Computed values

crystal	space group	method	remark	energy of mixing from BaGa3In and BaSi3In in the I4mm structure [meV/atom]
Ba₂Ga₃Si₃In₂	C2	HSE06	doubtful: it includes the strain energy of another functional's geometry	20.37